Q: What does r2SCAN+rVV10 give for the reaction InCH3(g) + H* → InH(CH3)* (insertion in a surface bond) at a surface P atom on H-covered GaP(001)-2×2 (one H on each dimer, 1.18 nm² cell)?
A: The TS distance between the In and P atoms that become bonded is 3.58 angstrom, the TS distance between the In and H atoms that become bonded is 1.89 angstrom, the d(P–H) at the TS (bond cleaved) is 1.85 angstrom and the lower limit of the transition-state imaginary frequency is 234 cm^-1.